Calculated properties

With r2SCAN meta-GGA, we obtain for a Rb_Ba center (8-fold site) in rhombohedral barium iridium oxide (Ba₄IrO₆) (#167) (on 1 of 16 sublattice sites) a lattice constant a of 10.27 Å, a lattice constant c of 12.65 Å, a mean distance from the doped site to its 8 nearest neighbours of 2.918 Å and a change in volume per atom of 0.715 %.
With HSEsol+SOC, we obtain for a (010)-oriented surface of monoclinic Cs₂OsO₂F₄ (#12) (slab thickness = 6.3 Å) an electron affinity of 2.85 eV.
Calculations on orthorhombic BaPb₄TeS₄ (#44) with r2SCAN meta-GGA yield a hole mass (harmonic mean over directions) of 0.160 m_e.
With WC, we obtain for a (010)-oriented surface of orthorhombic SnSi₂Ge₃ (#36) (hydrogen-terminated film, 10.5 Å thick) an electron affinity of 3.76 eV.
Calculations on triclinic potassium lithium titanium sulfide (K₂Li₂TiS₄) (#1) with DFT (PBEsol) (remark: doubtful) yield a mean electron effective mass of 5.44 m_e.
Calculations on monoclinic Pd-Au-Cu-Zn compound PdAu₂Cu₂Zn₂ (#12) with DFT (PBEsol) yield a density of states within about 0.2 eV of the Fermi level of 0.298 states/eV per atom, a shear modulus (Hill average) of 34.42 GPa, a Young's modulus (Hill average) of 96.22 GPa, a Poisson's ratio (Hill average) of 0.398, a longitudinal speed of sound in a polycrystal of 3.989 km/s and a transverse speed of sound in a polycrystal of 1.644 km/s.
Calculations on a (0001)-oriented surface of rhombohedral Pd-Cu-Sn compound Pd₂CuSn₄ (#166) (slab thickness = 9.0 Å) with HSE06 hybrid DFT yield a density of states within about 0.2 eV of the Fermi level of 0.507 states/eV per atom.
With HSEsol, we obtain for the (010) surface of In3GaPAs3 (Cm) (6.3 Å film) a calculated band gap of 0.99 eV.
Calculations on tetragonal barium gold zinc germanide (Ba₂Au₃Zn₄Ge) (#115) with LAK yield a density of states within about 0.4 eV of the Fermi level of 0.415 states/eV per atom.
Calculations on a (010)-oriented surface of orthorhombic iron hafnium silicide (Fe₂HfSi₂) (#57) (slab thickness = 3.5 Å) with r2SCAN meta-GGA (remark: doubtful) yield a net magnetic moment of 0.21 μB/atom.
Calculations on orthorhombic ordered Sc₂Zn₃Si₀.₅Ge₀.₅ (#42) with HSE06 hybrid DFT yield a formation energy of -0.49 eV/atom.
With HSE06 hybrid DFT, we obtain for a (001)-oriented surface of cubic IrAsTe (#198) (slab thickness = 9.2 Å) an electron affinity of 4.51 eV.
With DFT (PBEsol), we obtain for a Br_Te center (site 1 of 2) in orthorhombic ordered Cd₀.₅Hg₀.₅Se₀.₂₅Te₀.₇₅ (#25) (on 1 of 12 sublattice sites) a calculated gap between filled and empty levels of 0.000 eV.
Calculations on a (010)-oriented surface of orthorhombic Ta-Co compound TaCo (#63) (slab thickness = 4.1 Å) with SOGGA (remark: doubtful: it includes the strain energy of another functional's geometry) yield a surface energy of 3.22 J/m2.
Calculations on a Li_Ti center (site 2 of 2) in γ-trititanium pentaoxide (on 1 of 12 sublattice sites) with HSE06 hybrid DFT yield a density of states within about 0.4 eV of the Fermi level of 0.249 states/eV per atom.
With r2SCAN meta-GGA, we obtain for a Hf_Ti center (next to 4 Ga and 8 Ti) in orthorhombic Ti-Ga compound Ti₂Ga (#63) (on 1 of 24 sublattice sites) a density of states within about 0.4 eV of the Fermi level of 0.945 states/eV per atom.